Computed values

potassium yttrium plutonium chloride (KYPuCl₆) in P3̄1c | HSE06 | calculated band gap 1.72 eV
radium tantalum oxide (Ra₃Ta₂O₈) in R3̄m | HSE06 | calculated band gap 5.71 eV
YMn4Se8 in R-3m | HSE06 | calculated band gap 0.00 eV
strontium cerium nitride (SrCe₂N₃) in P6₃/mmc | r²SCAN | calculated band gap 0.00 eV
Cd₂SiF₈ in C2/m | r²SCAN | calculated band gap 4.75 eV
silver vanadium fluoride (Ag₇VF₁₂) in R3̄ | HSE06 | calculated band gap 0.92 eV
silver bromide (AgBr₃) in R3̄m | HSE06 | calculated band gap 1.09 eV
intermetallic Nb₄Co₅Bi₅ in I4̄ | HSE06 | calculated band gap 1.30 eV
LaBiOTe₂ in P4/nmm | r2SCAN+rVV10 | calculated band gap 0.68 eV
Ba₂GeF₈ in C2/m | HSE06 | calculated band gap 8.50 eV
ScNi15Al4 in P4/mmm | r²SCAN | calculated band gap 0.00 eV
lead zinc cobalt fluoride (PbZnCoF₆) in P3̄1c | HSE06 | calculated band gap 4.81 eV
cesium rubidium lithium iodide (CsRbLiI₃) in Cmcm | HSE06 | calculated band gap 4.77 eV
potassium sodium osmium fluoride (KNaOsF₆) in P312 | HSE06 | calculated band gap 2.32 eV
intermetallic La₃Pd₄Ga₄ in Immm | r²SCAN | calculated band gap 0.00 eV
Sr₁₀(PO₄)₆S in P3̄ | HSE06 | calculated band gap 4.71 eV